crystal & symmetry & system & functional & remark & result \\
\hline
Ca$_{8}$IrIn$_{2}$ & C2/m & - & DFT (r2SCAN) & - & field gradient Vzz (Ir) -12.5 ×10²¹ V/m²; field gradient's asymmetry (Ir) 0.72; quadrupole coupling size (Ir) 247 MHz; highest NQR line (Ir) 134 MHz \\
InRhSbO6 & P-31c & - & DFT (r2SCAN) & - & spin wave stiffness 281 meV Å²; exchange stiffness 1.1 pJ/m \\
wolframite-type ScNbO$_{4}$ & P2/c & fluorine atom occupying an oxygen lattice site, at (0.28, 0.39, 0.06), Wyckoff 4g, synthesis conditions most conducive to this defect & r2SCAN with HSE06 band edges & further charges may be stable & formation energy with Fermi level in mid gap -0.99 eV \\
C$_{13}$H$_{20}$N$_{2}$O & P$\bar{1}$ & fluorine atom occupying an oxygen lattice site & r2SCAN+rVV10 with HSE06 band edges & - & zero phonon line (electron capture at charge +1) 3.46 eV; relaxation energy (electron capture at charge +1) 1.02 eV; mean phonon energy (electron capture at charge +1) 113 meV; classical barrier to nonradiative capture (electron capture at charge +1) 1.45 eV; emission peak if radiative (electron capture at charge +1) 2.44 eV; emission width at 300 K (electron capture at charge +1) 0.81 eV \\